Simulation summary

Task: estimate the HSE06 on r²SCAN geometries result for F substituting for C at the Si core of a 90° Shockley partial in silicon carbide (F-43m, cubic) (Burgers vector 1/6⟨112⟩, line along ⟨110⟩, glide plane (111), core structure: glide set, with the double-period reconstruction, one defect per 12.3 Å of line) (remark: the same calculation in r2SCAN missed its lab check in Si).
Answer: segregation energy to the dislocation with EF at VBM + 0.64 eV, sign chosen so that positive means attraction 1.18 eV and segregation energy to the dislocation with EF at VBM + 2.23 eV, sign chosen so that positive means attraction 2.35 eV

Q: What does r2SCAN give for C on Ga's site at the As core of the perfect 60° dislocation in GaAs (F-43m) (Burgers vector 1/2⟨110⟩, line along ⟨110⟩, glide plane (111), core structure: glide set, with a 5/7 ring and a single period, one defect per 16.0 Å of line) (remark: this method missed its lab check in Si; includes the potential of a charged line, which depends on the cell)?
A: The segregation energy to the dislocation with EF at VBM + 0.16 eV, sign chosen so that positive means attraction is 1.33 eV and the segregation energy to the dislocation with EF at VBM + 0.72 eV, sign chosen so that positive means attraction is 1.33 eV.

Q: What does dielectric-dependent r²SCAN hybrid on r²SCAN geometries give for interstitial Co at the perfect 60° dislocation in silicon (Fd-3m, cubic) (Burgers vector 1/2⟨110⟩, line along ⟨110⟩, glide plane (111), core structure: glide set, with a 5/7 ring and its core atoms paired along the line, one defect per 15.4 Å of line) (remark: the same calculation in r2SCAN missed its lab check)?
A: The binding energy to the dislocation in charge state +1 (positive = attractive) is 0.26 eV.

Task: estimate the r2SCAN result for S replacing Ge at a full screw dislocation in germanium (Fd-3m, cubic) (Burgers vector 1/2⟨110⟩, line along ⟨110⟩, core structure: glide set, reconstructed with a double period, one defect per 16.1 Å of line) (remark: this method missed its lab check in Si; the clean core has a lower form, which was corrected for).
Answer: segregation energy to the dislocation with EF at VBM + 0.05 eV, sign chosen so that positive means attraction 1.39 eV and segregation energy to the dislocation with EF at VBM + 0.15 eV, sign chosen so that positive means attraction 1.53 eV

Q: What does RPBE on PBEsol geometries give for Co replacing Ta at a ⟨100⟩ dislocation of edge character in tantalum metal (Im-3m, cubic) (dislocation with b = ⟨100⟩ lying along ⟨011⟩ in the (011) slip plane, defect–image distance 9.3 Å along the line) (remark: the same calculation in r2SCAN missed its lab check)?
A: The defect–dislocation binding energy, positive for attraction is 1.66 eV.

Task: estimate the r2SCAN result for In-site Sn in the core of the 90° In-core Shockley partial in indium(III) phosphide (F-43m, cubic) (Burgers vector 1/6⟨112⟩, line along ⟨110⟩, glide plane (111), core structure: glide set, with the double-period reconstruction, one defect per 16.7 Å of line) (remark: this method missed its lab check in Si; includes the potential of a charged line, which depends on the cell).
Answer: segregation energy to the dislocation with EF at VBM + 0.54 eV, sign chosen so that positive means attraction 0.83 eV and segregation energy to the dislocation with EF at VBM + 1.03 eV, sign chosen so that positive means attraction 0.83 eV